When the reaction MoO2Cl2 → MoO2Cl* + Cl* at a full inhibitor layer of butanethiol (bound by BuSH + F* → C4H9S* + HF; 4.2 per nm²), less one molecule per cell, on amorphous HfO2 with 6.7 F per nm² (1.19 nm² cell) is calculated with optB88-vdW//r2SCAN+rVV10 (remark: not checked against measurements; one patch of a glass that a learned potential made; other bonds change too; the slab has a lower form), the reaction energy from the separated reactants to the adsorbed products is -0.87 eV.